Simulation summary

metal-ferroelectric-metal stack of (111)-oriented Pca2_1 ZrO₂ and Si-terminated CoSi₂(111) at zero bias, 6 cation planes thick, fluorite-type CoSi2 strained to fit the film, abrupt single-domain model, polarization counted from cubic fluorite, planes counted from the interface that the polarization points away from by r2SCAN+rVV10 (remark: not checked against measurements) → out-of-plane polar offset Δz(cation–anion) at cation plane 1 0.14 Å, out-of-plane polar offset Δz(cation–anion) at cation plane 2 0.18 Å, out-of-plane polar offset Δz(cation–anion) at cation plane 3 0.17 Å, out-of-plane polar offset Δz(cation–anion) at cation plane 4 0.17 Å, out-of-plane polar offset Δz(cation–anion) at cation plane 5 0.18 Å, out-of-plane polar offset Δz(cation–anion) at cation plane 6 0.22 Å
a-Ta₂O₅ slab with 4.7 surface OH per nm², reaction [C2H3O2]* + MoO2Cl2 → Cl* + [C2H3O2]MoO2Cl* at a full inhibitor layer of acetic acid (bound by AcOH + OH* → C2H3O2* + H2O; 3.9 per nm²), less one molecule per cell,, 1.27 nm² cell by HSE06-D3(BJ)//r2SCAN+rVV10 (remark: not checked against measurements; in the adsorbed product the ligand only bridges to the surface; one patch of a glass that a learned potential made; the slab has a lower form) → energy of the adsorbed products relative to the separated reactants -1.30 eV
the aqueous equilibrium [TeCl2(OH)2(H2O)] + Cl⁻ + H⁺ ⇌ [TeCl3(OH)(H2O)] + H2O by PBE0-D3(BJ)/SMD//B3LYP-D4 with no outer waters and a literature proton hydration energy (remark: not checked against measurements, and ωB97M-V/SMD's mean absolute error on binding constants is 8.1 log units) → log10 equilibrium constant (25 °C) 5.6
gaseous Fe(C4H6)(CO)2⁺, doublet, cation of: (butadiene)dicarbonyliron by B2GP-PLYP-D3(BJ)//ωB97X-D3(BJ) (remark: a ground state's spin is unsure) → electronic spin-state splitting E_quartet − E_doublet 0.42 eV